Computed values

triclinic Al₄Rb₃KAs₄O₂ (P1, triclinic) was studied in HSE06, where its ΔH_mix relative to Rb₂Al₂As₂O (C2/m) and K₂Al₂As₂O (C2/m) equals 1.538 meV/atom.

CsSnS3 (P-1) was studied in HSE06, where its calculated min. direct gap equals 2.947 eV. In the lab, CsSnS3 (P-1) shows a band gap of 2.44 eV (triclinic).